Computed values

With r²SCAN, we obtain for an O atom (bonded to 1 In and 3 Zn; 3.11 Å from the defect) at interstitial H (charge -1; as a hydroxyl; nearest metals Zn at 2.5 Å, Zn at 2.6 Å, Zn at 2.7 Å, Zn at 2.7 Å and Zn at 2.8 Å) in amorphous ternary oxide containing indium and zinc in a mole ratio of 1 to 3 (remark: such values missed their lab check; a learned potential made the glass; it may ionize in a larger cell; metals trap two of the electrons, and in HSE06 such forms are almost never as stable as charge +1; includes a lasting rearrangement of the glass) a ¹⁷O C_Q of 1.98 MHz and an asymmetry ηQ of the quadrupole coupling tensor of 0.86.

With HSE06 (partly with r2SCAN force constants) + T-matrix and Boltzmann transport, we obtain for Mg incorporated on the Ga sublattice (Mg_Ga) in rhombohedral indium gallium zinc oxide (R3m) (ordered model, q = -1, n_def = 1×10²⁰ cm⁻³, without phonon-carrier scattering) (remark: the same calculation in r2SCAN missed its lab check on dopants that give free carriers; the defect's scattering is probably a little low; the real, disordered material conducts heat much less well) a lattice contribution to the thermal conductivity in the c direction at room temperature of 17.3 W m-1 K-1.